Simulation summary

* tetragonal NaNbO3 in P4/mbm, #127: DFT (PBE) Hill shear modulus 103.6 GPa, Hill-averaged Young's modulus 245.6 GPa, elastic stiffness coefficient c11 214.2 GPa, elastic stiffness coefficient c12 63.20 GPa, elastic stiffness coefficient c13 61.29 GPa, elastic stiffness coefficient c33 414.8 GPa
* triclinic sodium tin oxide Na4SnO3 in P1, #1: HSE06@PBE calculated largest eigenvalue gap in the neighborhood of the Fermi level 2.669 eV, calculated occupied-unoccupied gap 2.669 eV